DD-PBE0 on HSE06 geometries run on monoclinic ZrO2 (space group P21/c), C–Ta defect pair (C_O–Ta_Zr), charge 0, spin 1/2, on the O site with 4 Zr at a mean 2.21 Å, about C1 symmetry, nucleus: Zr with 6 O at 2.04 to 2.31 Å and 1 C at 2.25 Å, 2.25 Å from the atom with the most spin (remark: not checked against measurements; this charge is never the stable one) finished: quadrupole coupling eQVzz/h of ⁹¹Zr = -25.2 MHz
DD-PBE0 on HSE06 geometries run on ZrHfO4 (space group Pc), W–H defect pair (W_Hf–H_i), polar orthorhombic phase, Hf and Zr in alternate (001) planes, charge 0, spin 1/2, about C1 symmetry, nucleus: Zr with 7 O at 2.04 to 2.26 Å, 3.49 Å from the atom with the most spin (remark: not checked against measurements) finished: quadrupole coupling eQVzz/h of ⁹¹Zr = 21.9 MHz